Simulation summary

Calculations on Ge2LaNbO6 (No. 146) with rVV10 yield a lowest Γ-point phonon frequency excluding acoustic modes (imaginary reported as negative) of -30.95 1/cm.
Calculations on Sr4GeS5 (No. 79) (at a pressure of 1 GPa) with optB88-vdW yield a volume of 26 Å^3/atom.
With HSE06 hybrid DFT, we obtain for PtNiMoTa (No. 47) a density of states N(E) averaged over approximately EF ± 0.2 eV of 0.512 states/eV per atom, a Fermi-surface average of vF of 4.699 10⁵ m/s, a Hill-averaged shear modulus GH of 113.9 GPa, a Young's modulus (Voigt–Reuss–Hill average) of 298.6 GPa, a Poisson's ratio from the Hill-averaged bulk and shear moduli of 0.311 and an isotropic aggregate VP of 5.225 km/s.
With RPA@r2SCAN, we obtain for cubic antiperovskite Ca3GeO an E_form of -1.7 eV per atom.
Calculations on Au2Rb3CsHCl (No. 6) with r2SCAN meta-GGA yield an E_form of -0.7 eV per atom.
Calculations on Sc2GeTe (P63/mmc) with optPBE-vdW yield an E_form of -1.1 eV per atom.
With DFT-LDA, we obtain for HfSn2SiO8 (No. 65) a theoretical band-gap energy of 2.2 eV.
Calculations on CdIn2GeSbAs3 (Cm) (-1.5% uniaxial strain along [010]) with B3LYP+SOC yield a volume of 30 Å^3/atom.
Calculations on PtLaAsO (No. 129) with mBEEF yield an E_form of -2.1 eV per atom.
Calculations on MoNb5 (No. 65) with TM yield a volume of 17 Å^3/atom.
Calculations on ordered Ta0.5Nb0.5B2 (No. 47) (1/1 superlattice) with PET-MAD-S 1.6 (machine-learned potential) yield a Hill-averaged shear modulus GH of 178.9 GPa, a Young's modulus (Voigt–Reuss–Hill average) of 421.9 GPa, a Poisson's ratio from the Hill-averaged bulk and shear moduli of 0.179, an isotropic aggregate VP of 6.928 km/s, a speed of sound (shear waves, polycrystal) of 4.332 km/s and a ΘD (elastic) of 677.9 K.
With DFT (PBEsol), we obtain for Sr2BN2H (No. 166) (remark: doubtful) a mh* (harmonic average over directions) of 4.174 m_e.
With DFT (PBEsol), we obtain for Lu3CuAg2O6 (C2/m) a static dielectric constant ε0 of 12.
Calculations on Bi3AsS3Te3 (No. 6) with r2SCAN+D3(BJ) yield a volume of 29 Å^3/atom.
Calculations on Li2CsTeBr (No. 107) with r2SCAN-L yield an effective mass of electrons of 0.40 m_e.
Calculations on HfZrSSe2Te (P1) with PET-OMat-S (machine-learned potential) (remark: doubtful: it includes the strain energy of another functional's geometry) yield an E_form of -1.3 eV per atom.